First-principles data

At the r2SCAN ΔSCF level, a defect pair of a missing nitrogen atom and substitutional carbon on the nitrogen site (v_N–C_N) in c-BN (charge +2, atom: B with 1 C at 1.48 Å and 2 N at 1.49 Å, 1.5 Å from the defect) (remark: such values missed their lab check, which had only other elements) shows a core-level B 1s binding-energy shift (relative to the perfect crystal) of 0.18 eV, an initial-state part of the B 1s shift (relative to the perfect crystal) of 0.52 eV and a final-state (screening) part of the B 1s shift (relative to the perfect crystal) of -0.34 eV. According to r2SCAN ΔSCF, a defect pair of a substitutional tin atom and a substitutional boron atom (Sn_Si–B_Si) in Si (charge -1, atom: B with 3 Si at 2.06 Å and 1 Sn at 2.29 Å, part of the defect) (remark: such values missed their lab check, which had only other elements; one k-point can split like atoms by about 0.3 eV) has a core-level B 1s binding-energy shift (relative to B on Si's site at charge -1) of -0.11 eV, an initial-state part of the B 1s shift (relative to B on Si's site at charge -1) of -0.05 eV and a final-state (screening) part of the B 1s shift (relative to B on Si's site at charge -1) of -0.06 eV.